DFT (PBEsol) run on orthorhombic OsB2 in Pmmn, +2.4% biaxial strain in the (010) plane finished: average DOS within approximately ±0.2 eV of the Fermi level = 0.225 states/eV per atom, intraband plasma frequency ω_p (isotropic average) = 4.515 eV, ⟨ρλ⟩ (orientational average) = 14.67 10⁻¹⁶ Ω m², strain energy = 21.11 meV/atom, average in-plane stress (tensile positive) = 14.90 GPa